Calculated properties

crystal, system, method, remark, result
pristine rutile TiO₂(110), "C atom (in C2H6Al; bonded to 3 H and Al; C-Al 1.95 Å) of the adsorbed product of the step AlMe3 → AlMe2* + Me*, surface coverage 0.87 nm⁻²", HSE06 ΔSCF on r2SCAN+rVV10 geometries, not checked against measurements; the product may have lower forms, C 1s XPS chemical shift vs. gas-phase Al(CH3)3 (its C bonded to 3 H and Al) -0.99 eV
OH-terminated α-cristobalite SiO₂(101) bearing 4.9 single Si–OH groups per square nanometer, "C atom (in a molecule with no bond to the surface; bonded to 3 H and Si; one of 3 alike) of intact adsorbed SiMe3(OMe), surface coverage 0.61 nm⁻²", r2SCAN ΔSCF on r2SCAN+rVV10 geometries, not checked against measurements, C 1s core-level shift vs. C bonded to 3 H and Si in gas-phase SiMe3(OMe) -0.03 eV
Rh(111) (clean surface), "C atom (bonded to H, 2 C and Pt) of intact adsorbed Pt(MeCp)Me3, surface coverage 1.01 nm⁻²", PBEsol ΔSCF on r2SCAN+rVV10 geometries, "not checked against measurements; partly dissociated, with a bond stretched by over 18%", "core-level C 1s binding-energy shift (relative to C bonded to H, 2 C and Pt in gaseous Pt(MeCp)Me3, 1.43, 1.43 and 2.33 Å from its heavy neighbours, after adding the adsorbate-free surface's work function) -1.21 eV"
amorphous HfO2 with 6.7 OH per nm², "C atom (in C4H10O3P; bonded to 3 H and C) of reacted BuPO3H2 (split into C4H10O3P (on Hf) and H (on O)), coverage 0.42 per nm²", PBEsol ΔSCF on r2SCAN+rVV10 geometries, "not checked against measurements; one small patch, and a learned potential made the glass; other products may be lower", core-level C 1s binding-energy shift (relative to C bonded to 3 H and C in gaseous BuPO3H2) -1.13 eV
bare TiN (100) substrate, "C atom (bonded to 3 F and C; one of 2 alike) of intact adsorbed hexafluoroacetylacetone (enol), surface coverage 0.86 nm⁻²", PBEsol ΔSCF on r2SCAN+rVV10 geometries, "not checked against measurements; at best metastable, as a reacted form is lower", "core-level C 1s binding-energy shift (relative to C bonded to 3 F and C in gaseous Hhfac, a mean over 2 such atoms, after adding the adsorbate-free surface's work function) -3.97 eV"
bare InP (110) substrate, "C atom (bonded to H, 2 C and Hf; one of 5 alike) of intact adsorbed HfCp(NMe2)3, surface coverage 0.68 nm⁻²", PBEsol ΔSCF on r2SCAN+rVV10 geometries, not checked against measurements, "C 1s XPS chemical shift vs. C bonded to H, 2 C and Hf in the free HfCp(NMe2)3 molecule 0.16 eV"
bare GaAs (110) substrate, "C atom (bonded to 3 H and Al; one of 2 alike) of intact adsorbed AlMe2(OiPr), surface coverage 0.74 nm⁻²", PBEsol ΔSCF on r2SCAN+rVV10 geometries, not checked against measurements, C 1s core-level shift (CLS) referenced to C coordinated by 3 H and Al in the free Al(CH3)2(OiPr) molecule -1.39 eV
bare C54-TiSi2(001), "C atom (bonded to 3 H and N; one of 8 alike) of intact adsorbed Hf(NMe2)4, coverage 0.64 per nm²", r2SCAN ΔSCF on r2SCAN+rVV10 geometries, "not checked against measurements; the thin slab distorts; the surface is metastable, as it has a lower form", "core-level C 1s binding-energy shift (relative to C bonded to 3 H and N in gaseous Hf(NMe2)4, a mean over 8 such atoms, after adding the adsorbate-free surface's work function) -1.58 eV; initial-state part of the C 1s shift (relative to C bonded to 3 H and N in gaseous Hf(NMe2)4, a mean over 8 such atoms, after adding the adsorbate-free surface's work function) 0.53 eV; final-state (screening) part of the C 1s shift (relative to C bonded to 3 H and N in gaseous Hf(NMe2)4, a mean over 8 such atoms, after adding the adsorbate-free surface's work function) -2.11 eV"
"ZrO₂(-111) (monoclinic, clean surface)", "C atom (bonded to O and Co, and to O of the surface) of intact adsorbed CoCp(CO)2, surface coverage 0.75 nm⁻²", HSE06 ΔSCF on r2SCAN+rVV10 geometries, "not checked against measurements; less sure, as electrons probably drifted into a level that the hole pulls down", core-level C 1s binding-energy shift (relative to C bonded to O and Co in gaseous CoCp(CO)2) -1.00 eV
"bare Ge(100), with buckled dimers (p(2×2))", "C atom (bonded to H and 2 C, and to Ge of the surface) of intact adsorbed RuCp2, coverage 0.78 per nm²", r2SCAN ΔSCF on r2SCAN+rVV10 geometries, "not checked against measurements; partly dissociated, with a bond stretched by over 18%", "core-level C 1s binding-energy shift (relative to C bonded to H, 2 C and Ru in gaseous RuCp2) -1.11 eV; initial-state part of the C 1s shift (relative to C bonded to H, 2 C and Ru in gaseous RuCp2) 0.82 eV; final-state (screening) part of the C 1s shift (relative to C bonded to H, 2 C and Ru in gaseous RuCp2) -1.93 eV"
bare W(110), "C atom (bonded to 3 H and N; one of 4 alike) of intact adsorbed Hf(NEtMe)4, coverage 0.67 per nm²", PBEsol ΔSCF on r2SCAN+rVV10 geometries, not checked against measurements, "core-level C 1s binding-energy shift (relative to C bonded to 3 H and N in gaseous Hf(NEtMe)4, a mean over 4 such atoms, after adding the adsorbate-free surface's work function) -0.46 eV"
Ta(110) (clean surface), "C atom (bonded to 3 H and Si; one of 3 alike) of intact adsorbed SiMe3Cl, surface coverage 0.81 nm⁻²", r2SCAN ΔSCF on r2SCAN+rVV10 geometries, "not checked against measurements; at best metastable, as a reacted form is lower; the hole is probably overscreened in this small cell; a charge-transfer final state, so the main line may lie higher", "vacuum-referenced C 1s binding-energy shift (work function of the adsorbate-free surface added) vs. C bonded to 3 H and Si in gas-phase trimethylsilyl chloride -0.17 eV; final-state (screening) part of the C 1s shift (relative to C bonded to 3 H and Si in gaseous SiMe3Cl, after adding the adsorbate-free surface's work function) -1.91 eV"
clean β-Si₃N₄(10-10) surface, "C atom (bonded to 2 H, C and Zn; C-C 1.53 Å, C-Zn 1.99 Å) of intact adsorbed ZnEt2, surface coverage 0.76 nm⁻²", PBEsol ΔSCF on r2SCAN+rVV10 geometries, "not checked against measurements; at best metastable, as a reacted form is lower", "core-level C 1s binding-energy shift relative to C bonded to 2 H, C and Zn in gaseous ZnEt2 -1.60 eV"
hydroxylated α-Al₂O₃(0001) slab carrying 15.3 bridging OH groups per square nanometer of surface, "C atom (in C5H5Co; bonded to H, 2 C and Co; one of 5 alike) of the adsorbed product of the step O-H* + CoCp2 → O-Co(C5H5)* + CpH, surface coverage 0.73 nm⁻²", r2SCAN ΔSCF on r2SCAN+rVV10 geometries, not checked against measurements; the program warned about the relaxation's electronic state; the product may have lower forms, "ΔEB(C 1s) relative to C bound to 4 H in CH₄(g) -2.46 eV; initial-state contribution to the C 1s core-level shift relative to C bonded to 4 H in gas-phase CH₄ -0.14 eV; electronic relaxation part of the carbon 1s XPS shift, referenced to C attached to 4 H in CH₄ vapour -2.32 eV"
bare AlN (10-10) substrate, "C atom (in C9H17N2Zr; bonded to 3 H and N; one of 4 alike) of reacted ZrCp(NMe2)3 (split into C9H17N2Zr (on Al and N) and C2H6N (on Al)), surface coverage 0.59 nm⁻²", PBEsol ΔSCF on r2SCAN+rVV10 geometries, not checked against measurements; other products may be lower, C 1s core-level shift (CLS) referenced to C with 3 H and one N as bonded neighbors in an isolated ZrCp(NMe2)3 molecule -0.32 eV
SiO2 on 4H-SiC(11-20), C atom (bonded to 1 O at 1.46 Å and 3 Si at 1.82 to 1.93 Å; 2.6 Å from the defect's centre; 0.8 Å into the 4H-SiC from the interface) at N on C's site with added H (charge +2; 0.5 Å into the 4H-SiC from the interface) in a stack, r2SCAN ΔSCF on HSE06 geometries, atoms' shifts narrowly missed their lab check; one small model of the interface, C 1s XPS peak shift toward higher binding energy relative to the mean line inside defect-free 4H-SiC 2.78 eV
"GaN(10-10), with one NH2 on each top Ga and one H on each top N", "C atom (in C6H6N; bonded to H and 2 C; one of 5 alike) of the adsorbed product of the step NH2* + aniline → NHPh* + NH3, coverage 1.01 per nm²", PBEsol ΔSCF on r2SCAN+rVV10 geometries, not checked against measurements; the product may have lower forms, "core-level C 1s binding-energy shift (relative to C bonded to H and 2 C in gaseous aniline, C-C 1.39 to 1.40 Å) -1.73 eV"
hydroxyl-covered hexagonal La₂O₃(0001) bearing 10.0 OH groups per square nanometer, "C atom (in C6H6N; bonded to N and 2 C) of the adsorbed product of the step OH* + aniline → NHPh* + H2O, surface coverage 0.83 nm⁻²", HSE06 ΔSCF on r2SCAN+rVV10 geometries, "not checked against measurements; one of several forms of this termination; the surface is metastable, as it has a lower form; the product may have lower forms; a little less sure, as it converged slowly", C 1s XPS chemical shift with respect to aniline in the gas phase (C bonded to N and 2 C) -1.95 eV
Ir(111) (clean surface), "C atom (bonded to O and 2 C; one of 3 alike) of intact adsorbed Ir(acac)3, surface coverage 0.63 nm⁻²", PBEsol ΔSCF on r2SCAN+rVV10 geometries, "not checked against measurements; a charge-transfer final state, so the main line may lie higher", "core-level C 1s binding-energy shift (relative to C bonded to O and 2 C in gaseous Ir(acac)3, after adding the adsorbate-free surface's work function) 0.27 eV"
a-InGaZnO₄ (6.9 OH/nm²), "C atom (in C4H13N2OSn; bonded to 3 H and N; C-N 1.46 Å; one of 2 alike) of the adsorbed product of the step O-Sn(NMe2)3* + H2O → O-Sn(NMe2)2(OH)* + HNMe2 (earlier: Sn(NMe2)4 binds at O-H and loses NMe2 as HNMe2), surface coverage 0.86 nm⁻²", r2SCAN ΔSCF on r2SCAN+rVV10 geometries, "not checked against measurements; one small patch, and a learned potential made the glass; the surface is metastable, as it has a lower form; the product may have lower forms", "C 1s core-level shift (CLS) referenced to C with 3 H and one N as bonded neighbors in the isolated Sn(NMe2)4 molecule -1.33 eV; C 1s core-level shift in the initial-state approximation, referenced to C bonded to 3 H and N in gaseous tetrakis(dimethylamino)tin -0.55 eV; final-state effect in the C 1s core-level binding energy shift with respect to C coordinated to 3 H and N in gas-phase TDMASn -0.78 eV"
"hydroxylated β-Ga2O3(010), with 5.8 terminal OH and 5.8 bridging OH per nm²", "C atom (in C9H17N2Zr; bonded to 3 H and N; one of 4 alike) of the adsorbed product of the step O-H* + ZrCp(NMe2)3 → O-Zr(C5H5)(NMe2)2* + HNMe2, coverage 0.73 per nm²", HSE06 ΔSCF on r2SCAN+rVV10 geometries, not checked against measurements; the product may have lower forms, C 1s core-level shift (CLS) referenced to C with 3 H and one N as bonded neighbors in an isolated ZrCp(NMe2)3 molecule -0.44 eV
Mo(110) (clean surface), "C atom (bonded to 3 H and C) of intact adsorbed Si(nPr)(OMe)3, surface coverage 0.65 nm⁻²", RPBE ΔSCF on r2SCAN+rVV10 geometries, "not checked against measurements; at best metastable, as a reacted form is lower; a charge-transfer final state, so the main line may lie higher", "core-level C 1s binding-energy shift (relative to C bonded to 3 H and C in gaseous Si(nPr)(OMe)3, after adding the adsorbate-free surface's work function) 0.45 eV"
"clean Si(111) 2×2, adatom/rest-atom reconstructed", "C atom (bonded to H, C and N; one of 2 alike) of intact adsorbed pyridine, surface coverage 0.65 nm⁻²", PBEsol ΔSCF on r2SCAN+rVV10 geometries, "not checked against measurements; the real surface's full reconstruction is left out; less sure, as electrons probably drifted into a level that the hole pulls down", "ΔBE(C 1s) relative to C bonded to H, N and C in gaseous pyridine -1.73 eV"
"bare cubic TaN(100), distorted", "C atom (in C12H30N4W; bonded to N and 3 C; one of 2 alike) of reacted W(NtBu)2(NMe2)2 (split into C10H24N3W (on N and Ta) and C2H6N (on Ta)), coverage 0.65 per nm²", RPBE ΔSCF on r2SCAN+rVV10 geometries, "not checked against measurements; the thin slab distorts; the surface is metastable, as it has a lower form; the slab is probably too thin, so it may be 0.4 eV off; other products may be lower; the hole is probably overscreened in this small cell", "core-level C 1s binding-energy shift (relative to C bonded to N and 3 C in gaseous W(NtBu)2(NMe2)2, after adding the adsorbate-free surface's work function) -1.09 eV"
bare MgO (100) substrate, "C atom (bonded to 2 H, N and C; one of 4 alike) of intact adsorbed Hf(NEtMe)4, surface coverage 0.71 nm⁻²", HSE06 ΔSCF on r2SCAN+rVV10 geometries, not checked against measurements, "C 1s BE shift from C with 2 H, N and C as bonded neighbors in TEMAH vapor -0.75 eV"
Al(111) (clean surface), "C atom (bonded to 3 H and C; one of 2 alike) of intact adsorbed acetylacetone (enol), surface coverage 0.91 nm⁻²", PBEsol ΔSCF on r2SCAN+rVV10 geometries, not checked against measurements; the hole is probably overscreened in this small cell, "core-level C 1s binding-energy shift (relative to C bonded to 3 H and C in gaseous Hacac, a mean over 2 such atoms, after adding the adsorbate-free surface's work function) -1.69 eV"
"ZnO(10-10) (wurtzite), hydroxylated, with 3.0 terminal OH/nm², 3.0 bridging OH/nm² and 3.0 H₂O/nm²", "C atom (in C8H24N4Ta; bonded to 3 H and N; one of 8 alike) of the adsorbed product of the step O-H* + Ta(NMe2)5 → O-Ta(NMe2)4* + HNMe2, surface coverage 0.75 nm⁻²", HSE06 ΔSCF on r2SCAN+rVV10 geometries, not checked against measurements; the product may have lower forms, C 1s core-level shift vs. C bonded to 3 H and N in gas-phase Ta(NMe2)5 -0.78 eV
adsorbate-free (100) surface of Si₀.₅Ge₀.₅ with p(2×2)-ordered tilted dimers, "C atom (bonded to 3 H and N; one of 6 alike) of intact adsorbed HfCp(NMe2)3, surface coverage 0.82 nm⁻²", PBEsol ΔSCF on r2SCAN+rVV10 geometries, "not checked against measurements; one random arrangement of the alloy; partly dissociated, with a bond stretched by over 18%; at best metastable, as a reacted form is lower", C 1s core-level shift relative to C bonded to 3 H and one N in gas-phase CpHf(NMe2)3 -0.76 eV
bare Cu₂O (111) substrate, "C atom (bonded to H, O and 2 C) of intact adsorbed iPrOH, surface coverage 0.81 nm⁻²", PBEsol ΔSCF on r2SCAN+rVV10 geometries, "not checked against measurements; another termination may be more stable; the surface is metastable, as it has a lower form; includes a rearrangement of the slab; less sure, as electrons probably drifted into a level that the hole pulls down", "ΔBE(C 1s) vs. gas-phase iPrOH C bonded to H, O and 2 C -0.09 eV"
Pd(111) (clean surface), "C atom (in C6H5CoO; bonded to O and Co, and to Pd of the surface) of the adsorbed product of the step CoCp(CO)2 → Co(C5H5)(CO)* + CO*, surface coverage 0.95 nm⁻²", r2SCAN ΔSCF on r2SCAN+rVV10 geometries, not checked against measurements; may be in another magnetic state; the product may have lower forms, "C 1s CLS (ref. C bonded to O and Co in gaseous Co(C5H5)(CO)2, work function of the adsorbate-free surface added) -1.91 eV; initial-state part of the C 1s shift (relative to C bonded to O and Co in gaseous CoCp(CO)2, after adding the adsorbate-free surface's work function) 0.95 eV; final-state (screening) part of the C 1s shift (relative to C bonded to O and Co in gaseous CoCp(CO)2, after adding the adsorbate-free surface's work function) -2.86 eV"
Cu(100) (clean surface), "C atom (in C2H6Al; bonded to 3 H and Al, and to Cu of the surface) of the adsorbed product of the step AlMe3 → AlMe2* + Me*, surface coverage 0.99 nm⁻²", RPBE ΔSCF on r2SCAN+rVV10 geometries, not checked against measurements; the product may have lower forms, vacuum-referenced C 1s BE shift (adsorbate-free substrate's work function added) from the vapor-phase AlMe3 value for C with bonds to 3 H and Al -1.65 eV
Pt(111) (clean surface), "C atom (bonded to 3 H and C; C-C 1.51 Å) of intact adsorbed acetylacetone (enol), surface coverage 0.94 nm⁻²", PBEsol ΔSCF on r2SCAN+rVV10 geometries, not checked against measurements, "core-level C 1s binding-energy shift (relative to C bonded to 3 H and C in gaseous Hacac, 1.50 Å from its heavy neighbour, after adding the adsorbate-free surface's work function) -1.02 eV"